Simulation summary

Crystal & Symmetry & Theory & Remark & Result \\
\hline
B2 PdBe & Pm$\bar{3}$m & DFT-r2SCAN & - & electrical resistivity at 300 K 10.1 uOhm cm \\
orthorhombic perovskite lanthanum chromite & - & Boltzmann equation in r²SCAN+U & - & relative contribution of phonon coherences to the lattice thermal conductivity at 600 K (BTE, r2SCAN+U) 18.56 %; r2SCAN+U BTE mode-averaged phonon linewidth normalized by frequency at 600 K 4.19 % \\
ZrMoO5 & Pnma & r²SCANh & - & heat of formation -2.70 eV atom⁻¹ \\
orthorhombic Au$_2$SiO$_3$ & P2$_1$2$_1$2$_1$ & DFT-HSE06 & - & calculated E$_g$ 2.58 eV \\
monoclinic Nb$_{15}$MoO$_{40}$F & C2 & r²SCAN with the gap of HSE06, with independent particles & - & Im(ñ) of the film at 633 nm 0.00; refractive index n of the film at 633 nm 2.26 \\
hexagonal SrPtZn$_4$ & P$\bar{6}$m2 & DFT-r2SCAN & - & √⟨v_F²⟩ 6.58 10⁵ m/s; plasma frequency ω$_p$ along a 4.75 eV; intraband plasma frequency for b-axis polarisation 4.75 eV; unscreened plasma frequency along c 6.96 eV \\
rhombohedral ScIn$_2$Te$_4$ & R$\bar{3}$m & the Boltzmann equation for a metal (on r²SCAN's electron-phonon coupling, with PBEsol's spin-orbit correction) & - & electron MFP at 300 K (r²SCAN, incl. SOC correction if any) 2.1 nm; resistivity due to phonon scattering at 300 K, calculated with the r2SCAN functional and any correction for spin-orbit interaction 191.11 uOhm cm; line resistivity at 8 nm linewidth and 300 K (square cross-section, r2SCAN with any spin-orbit coupling correction) 192.6 uOhm cm; electron transport relaxation time τ$_{tr}$ at 300 K (Drude model, r2SCAN, incl. any SOC correction) 4.9 fs; resistivity anisotropy ρ$_{max}$/ρ$_{min}$ (r2SCAN, with any spin-orbit correction) 1.39; minimum over directions of the phonon-limited resistivity ρ at 300 K (r2SCAN, with SOC correction if any) 155.23 uOhm cm \\
β-copper niobate & - & Boltzmann equation in r²SCAN+U & - & relative contribution of phonon coherences to the lattice thermal conductivity at 300 K (BTE, r2SCAN+U) 14.39 %; mean relative phonon linewidth at 300 K (r2SCAN+U) 2.0 % \\
orthorhombic Ga$_5$As$_3$Te$_3$ & Pmm2 & DFT-r2SCAN & without scattering by electrons & κ$_{lat}$ along the a axis at 300 K from the phonon Boltzmann equation in r2SCAN 10.54 W/m-K; phonon thermal conductivity along b at 300 K from r²SCAN Boltzmann transport calculations 4.34 W/m-K; lattice thermal conductivity κ$_L$ in the c direction at 300 K from the phonon BTE with the r2SCAN functional 5.19 W/m-K; isotopically pure average lattice thermal conductivity at 300 K (r2SCAN, BTE) 6.92 W/m-K; lattice contribution to the thermal conductivity at 300 K, maximized over direction (Boltzmann equation, r2SCAN functional) 10.54 W/m-K \\
chalcopyrite-type CuPN$_2$ & - & r²SCAN+rVV10 & - & κ$_{lat}$ along the a axis at 300 K from the phonon Boltzmann equation in r2SCAN 15.36 W/m-K; phonon thermal conductivity along b at 300 K from r²SCAN Boltzmann transport calculations 15.36 W/m-K; lattice thermal conductivity κ$_L$ in the c direction at 300 K from the phonon BTE with the r2SCAN functional 19.32 W/m-K; κ-weighted median phonon MFP (r2SCAN, BTE, 300 K) 342.5 nm; isotopically pure average lattice thermal conductivity at 300 K (r2SCAN, BTE) 16.74 W/m-K; r2SCAN BTE 4ph share of heat-carrying phonon scattering at T = 300 K 17.0 % \\
Cd3Se2S & Cc & strained cells' levels (r²SCAN, without spin-orbit coupling) & - & electron deformation potential 4.1 eV \\
pseudobrookite Sc$_2$TiO$_5$ & - & r²SCAN+U & - & calculated E$_g$ 3.74 eV \\